Calculated properties

MgHfZnGa (No. 47), same cell size and shape as MgTiZnGa by hybrid DFT (HSE06) -> lowest optical phonon at the zone centre (negative if imaginary) 137.9 cm⁻¹
SnSi$_4$ (No. 166) by DFT (r2SCAN) -> lowest optical phonon at the zone centre (negative if imaginary) 49.24 cm⁻¹, mean lattice thermal conductivity at 300 K 47.61 W/(m K), lattice thermal conductivity across the c axis at 300 K 58.92 W/(m K), lattice thermal conductivity along the c axis at 300 K 24.99 W/(m K), mean lattice thermal conductivity at 300 K with a single isotope of each element 53.64 W/(m K)
SrPbCu$_2$Sb$_2$ (No. 164) by PET-OMat-S (machine-learned potential) -> lowest optical phonon at the zone centre (negative if imaginary) 38.08 cm⁻¹
Ca$_2$Cu$_2$In (No. 71) by PET-OMat-S (machine-learned potential) -> lowest optical phonon at the zone centre (negative if imaginary) 77.31 cm⁻¹